Computed values

Calculations on Hf2ZrTiO8 (I-42m) with HSE06 yield a computed smallest direct gap of 5.197 eV. With HSE06@PBE, we obtain for PbGeO2 (P4/nmm) a computed band gap of 1.96 eV. With PBEsol, we obtain for CdZnSe2 (R3m) a volume of 25.2 Å³/atom. Calculations on TaPdGe (P4/nmm) with PBE yield a volume of 17.2 Å³/atom. With LDA, we obtain for Zn2STe (P3m1) (under +1.12% shear between [1-100] and [11-20]) a hole mass (harmonic mean over directions) of 0.237 m_e, an energy relative to the unstrained cell of 0.231 meV/atom and a shear stress of 0.283 GPa. With PBE, we obtain for HfZr3S8 (I-42m) an electron effective mass of 0.28 m_e. Calculations on CoGe2 (Cmce) (-0.5% biaxial strain in the (001) plane) with PBEsol yield a computed band gap of 0.00 eV. Experiment gives unstrained CoGe2 (phase not stated) a band gap of 0 eV (metallic, no gap). With PBEsol, we obtain for cubic LaScO3 a density of 5.904 g/cm³, a mean distance to the nearest neighbour of 2.179 Å, a lattice constant a of 4.025 Å and a mean distance from the Sc site to its 6 nearest neighbours of 2.013 Å. When LaScO3 (perovskite, Pnma) is measured, the density is 5.786 g/cm³ (from unit-cell volume). With r2SCAN, we obtain for Ga2AlSb3 (I-4m2) a computed smallest direct gap of 0.782 eV. Calculations on Ag3Pt3Si2 (Pmmm) with LDA yield a computed band gap of 0.00 eV. With PBE, we obtain for InGa2Sb3 (P3m1) (remark: doubtful) an elastic constant C44 of 21.70 GPa, a Poisson's ratio (Hill average) of 0.273, a Vickers hardness (empirical estimate) of 3.328 GPa, a longitudinal speed of sound in a polycrystal of 3.640 km/s, a transverse speed of sound in a polycrystal of 2.034 km/s and an elastic Debye temperature of 211.9 K. With PBEsol, we obtain for Ga6AlP3As4 (R3m) (uniaxially strained by -3% along [11-20]) a mean transverse strain of 0.692 %.